First-principles data

r2SCAN run on BaIr2As2 (space group I4/mmm) finished: atomic volume = 22 Å^3/atom
isotropic Eliashberg theory in PBEsol run on ScAlC (space group Cmcm) finished: isotropic Eliashberg Tc = 0.0 K